Calculated properties

DFT (PBEsol) predicts that FeCo2PtN (#123) ((001)-plane biaxial strain: +2%) has a magnetization M of 1.20 μB/atom. MS-B86bl predicts that BaNdMn2O5 (P4/mmm) has a magnetization M of 1.26 μB/atom. PBEsol+SOC predicts that Cs2MoF6 (#164) has a magnetization M of 0.22 μB/atom. DFT (PBEsol) gives Sc2CrMnCSi2 (Cm) (Cm order with 100% unlike pairs) a magnetization M of 0.05 μB/atom. CAM-B3LYP gives Ho2CN2O2 (#164) (5 GPa) a magnetization M of 1.14 μB/atom. HSE06 hybrid DFT gives CeCuHf2N4 (#63) ((001)-plane biaxial strain: +0.8%) a magnetization M of 0.11 μB/atom. HSE06 hybrid DFT predicts that HfFe4Al8 (I4/mmm) (at 2.5 GPa) has a magnetization M of 0.60 μB/atom. DFT-LDA gives TiMn2Fe5 (#139) (2.5 GPa) a magnetization M of 0.35 μB/atom. DFT (PBEsol) gives Ba4ZrTaRu2O12 (#166) ((0001) plane strained biaxially by +1%, remaining dimensions unchanged) a magnetization M of 0.15 μB/atom. DFT-LDA gives HfTi2Cr2N5 (R3m) (+2.4% biaxial strain in the (0001) plane, other dimensions held) a magnetization M of 0.53 μB/atom. r2SCAN meta-GGA gives NaFe2BiO6 (#146) (AFM, alternating (0001) planes) a magnetization M of 0.20 μB/atom. HSE06 hybrid DFT gives U2RhMg8 (#123) a magnetization M of 0.60 μB/atom. HSE06 hybrid DFT gives ZrCo2Ga (#225) (in the ZrPd2Ga lattice) a magnetization M of 0.80 μB/atom. WC gives CaCoAgSi2 (I-4m2) a magnetization M of 0.18 μB/atom. DFT (PBEsol) gives FePt5 (P4/mmm) (spins 120° spiral) a magnetization M of 0.00 μB/atom. TASK gives BiY2FeO6 (R3) (remark: not the ground state) a magnetization M of 0.50 μB/atom. DFT (PBEsol) predicts that MgVF6 (#12) ((100)-plane biaxial strain: +1%) has a magnetization M of 0.12 μB/atom. DFT (PBEsol) predicts that Lu2NiO4 (#69) has a magnetization M of 0.00 μB/atom. DFT (PBEsol) gives Co3NiAl4 (P3m1) a magnetization M of 0.49 μB/atom. DFT (PBEsol) predicts that Fe2CoNiGe8 (Immm) (+0.8% biaxial strain in the (010) plane) has a magnetization M of 0.10 μB/atom. BEEF-vdW gives Co4Ni (Immm) (+0.8% biaxial strain in the (100) plane) a magnetization M of 1.47 μB/atom. OFR2 predicts that ScHf2Fe9 (#166) has a magnetization M of 1.22 μB/atom. optB88-vdW predicts that HfMoVTe6 (#156) has a magnetization M of 0.14 μB/atom. HSE06+D3(BJ) predicts that Hf2VSe4Te2 (#12) (3 GPa) has a magnetization M of 0.20 μB/atom. r2SCAN+D3(BJ) predicts that VSnPtSe6 (Cm) (spins alternating (001) planes) has a magnetization M of 0.00 μB/atom. OFR2 gives MgVCo4Ga2 (#123) a magnetization M of 0.15 μB/atom. DFT-LDA gives C14H16Cu2N8S4 (P-1) (at 0.5 GPa) a magnetization M of 0.05 μB/atom. HSE03 predicts that Ba2IrCuO6 (#87) (remark: doubtful) has a magnetization M of 0.20 μB/atom. PBEsol+U predicts that cubic perovskite KMnCl3 ((111)-plane biaxial strain: -1%) has a magnetization M of 0.00 μB/atom. HSE06 hybrid DFT gives AgCoRhF6 (P312) a magnetization M of 0.33 μB/atom. vdW-DF-cx gives Ir3Ga (#225) a magnetization M of 0.01 μB/atom. LDA (VWN) predicts that Fe5Hg (Cmmm) has a magnetization M of 2.00 μB/atom.